formula & case & theory & remark & result \\
\hline
CH$_{3}$C(ads) → CH$_{2}$C(ads) + H(ads) on C54-TiSi$_{2}$(131) (Si/Ti termination, a < b < c) & - & rev-vdW-DF2 & - & carbon-hydrogen distance in the activated complex (bond being broken) 1.66 Å; modulus of the imaginary harmonic frequency of the transition structure on a rigid slab 709 cm^-1; total net Bader charge of the adsorbed species in the TS geometry -1.93 e; ZPE correction to the forward barrier -0.13 eV \\
amorphous multicomponent oxide with In, Ga and Zn cations in a mole ratio of 5:1:3 & O atom (neighbours Zn at 1.92 Å (which has 4 O), In at 2.12 Å (6 O), In at 2.17 Å (6 O); 2.61 Å from the defect) at interstitial H (charge -1; as H on metal; nearest metals Zn at 1.7 Å, In at 1.7 Å, Zn at 2.5 Å, In at 3.1 Å and In at 3.3 Å) & HSE06 ΔSCF on r2SCAN geometries & not checked against measurements; a learned potential made the glass; usually not the lowest form at this charge; without the cell's charged background, about 0.2 eV higher per unit of positive charge & O 1s binding energy relative to the average for oxygen in the defect-free film -0.98 eV \\
CH$_{3}$-functionalized a-SiO$_{2}$ with 4.1 Si-CH$_{3}$ sites per nm² & Hf atom (bonded to 4 O, and to O of the surface) of intact adsorbed Hf(OMe)4, adsorbed at a surface density of 0.69 × 10¹⁴ per cm² & PBEsol ΔSCF on r2SCAN+rVV10 geometries & its lab check passed, but had no case like this; one small patch, and a learned potential made the glass; its calibration, in a metal, may not carry over; less sure for a transition metal in a compound & Hf 4f7/2 core-level binding energy (CLBE, from the surface's pre-adsorption vacuum level, aligned to one measured peak) 21.07 eV \\
clean molybdenum (110) surface & reaction SiMe3(NEt2) → C7H18NSi* + H* (by C-H scission; SiMe3(NEt2) = (diethylamino)trimethylsilane), lateral cell area 1.12 nm², under 10 Pa of gas & transition-state theory on r2SCAN+rVV10 & this method missed its lab check on sticking probabilities; assumes that the H is carried off & log10 of the net turnover frequency in s⁻¹ at 150 °C, neglecting competing reactions 4.3; log10 of the net turnover frequency in s⁻¹ at 250 °C, neglecting competing reactions 4.3; log10 of the net turnover frequency in s⁻¹ at 350 °C, neglecting competing reactions 4.2; log10 of the net turnover frequency in s⁻¹ at 450 °C, neglecting competing reactions 3.8 \\
a-In$_{2}$O$_{3}$ & O atom (bonded to 3 In; 2.75 Å from the defect) at interstitial H (charge +1; as a hydroxyl; nearest metals In at 2.7 Å, In at 2.7 Å, In at 2.7 Å, In at 2.8 Å and In at 2.9 Å) & LAK on r2SCAN geometries & such values missed their lab check; a learned potential made the glass & C_Q(¹⁷O) 2.27 MHz \\
model 2 of the SiO$_{2}$/Si(001) interface & added N atom (bonded to 2 H at 1.00 to 1.01 Å and 1 Si at 1.72 Å; 0.4 Å into the amorphous SiO2 from the interface) at a regular Si-Si bond with added H and NH2 (charge 0; 0.4 Å into the Si from the interface) in a stack & HSE06 & one small model of the interface & ground-state intrinsic atomic orbital charge q$_{IAO}$ of N -0.92 e \\
gas-phase dissociative ionization e⁻ + InMeI2 → InI2 + CH3⁺ + 2 e⁻ & - & r2SCAN-D4//ωB97X-D3(BJ) & not checked against measurements & thermodynamic threshold (T = 0 K) 12.38 eV \\
O$_{2}$_i molecule in a-In-Ga-Zn-O at an In:Ga:Zn atomic ratio of 1:4:1 & next to a void, where at charge 0 it settles as triplet-state O$_{2}$, both O atoms lacking metal bonds, Fermi level at the bottom of the conduction band, O$_{2}$ gas as the reference state & HSE06 (relaxed in HSE06) & a learned potential made the glass; not checked against measurements, and a related check on crystals missed; without dispersion; one site in one model & defect formation energy, q = 0 0.56 eV; defect formation energy, q = -1 0.42 eV; defect formation energy, q = -2 -0.22 eV \\
Y,Sc-codoped polar orthorhombic (Pca2_1) Hf$_{0.5}$Zr$_{0.5}$O$_{2}$ with Y on 3.12% and Sc on 3.12% of the cation sites and compensating vacancies on 1.56% of the O sites & zero external stress, single Hf$_{15}$Zr$_{15}$YScO$_{63}$ SQS cell, concerted ferroelectric switching via tetragonal geometry & r2SCAN & the same calculation in r2SCAN+rVV10 missed its lab check; real films switch at far lower fields & intrinsic coercive field from the maximum slope of the switching path, forward 11.4 MV/cm; intrinsic switching field from the maximum slope of the energy path, backward 10.2 MV/cm \\
Sb substituting on the Si site at the (211) twin interface in C11b-type MoSi$_{2}$ & on a Si site at a distance of 2.5 Å from the grain boundary plane, 1 solute atom per 0.85 nm² of boundary & r2SCAN & not checked against measurements & segregation energy E$_{seg}$ (zero: solute substituting in bulk MoSi$_{2}$, negative: bound) -0.32 eV \\
La-doped layered hexagonal AlN (8.33% of cation sites, layers held flat) & epitaxially strained to the (0001) plane of the wurtzite phase at -2% biaxial strain, single Al$_{44}$La$_{4}$N$_{48}$ SQS & r2SCAN+rVV10 & not checked against measurements & a 3.116 Å; c 5.240 Å \\
SiCl$_{2}$OCH(CH$_{3}$)$_{2}$ adsorbed on the Si/Ti termination of Ti$_{5}$Si$_{3}$(0001) & - & rev-vdW-DF2 & the program warned about an electronic state & q$_{Bader}$(ads) -0.84 e; work-function difference between the surface with and without the adsorbate, one adsorbate per 1.44 nm² -0.43 eV; highest harmonic wavenumber of the adsorbate 3023 cm^-1 \\